Simulation summary

We ran LDA on Na9TaV2Te12 (P3m1) (remark: doubtful: it includes the strain energy of another functional's geometry) and found that its energy of mixing ΔE_mix (reference states: Na3VTe4 and Na3TaTe4, both in space group I-43m) is 1.085 meV per atom.